## Sc3GaN4 in Cmmm
PBEsol results
lowest optical phonon at the zone centre (negative if imaginary): 99.51 cm⁻¹